Simulation summary

SnCu₄Mg [F4̄3m]
functional: r2SCAN meta-GGA
formation energy: -0.12 eV per atom

Co₂NbB₄ [Immm]
functional: r2SCAN meta-GGA
density: 7.19 g/cm³
energy above competing phases: 10 meV/atom
cohesive energy: 6.26 eV/atom
states at Fermi level: 0.24 per eV per atom